Simulation summary

1. SiH2Cl2 on a fluorinated rutile SnO2(110) slab with 4.7 terminal and 4.7 bridging F per square nanometre, non-dissociative adsorption, θ = 0.78 nm⁻²: r2SCAN+rVV10 (remark: at best metastable, as a reacted form is lower in r2SCAN+rVV10) shortest nonbonded distance from adsorbate Si to surface F 2.91 Å, largest change in Si-Cl bond length on adsorption 0.015 Å, largest change in Si-H bond length on adsorption -0.005 Å
2. Si2H6 on fluorinated α-Al2O3(0001), bridging F density 15.3 × 10¹⁴ cm⁻², non-dissociative adsorption, θ = 0.73 nm⁻²: r2SCAN+rVV10 shortest nonbonded distance from adsorbate Si to surface F 3.27 Å, largest change in Si-Si bond length on adsorption 0.011 Å, largest change in Si-H bond length on adsorption -0.002 Å